We ran r2SCAN on WCoB (P-62m) (no spin) and found that its K0 is 350 GPa. We ran r2SCAN on YRu₅Si₃B (P4/nmm) (spin-unpolarized) and found that its K0 is 210 GPa.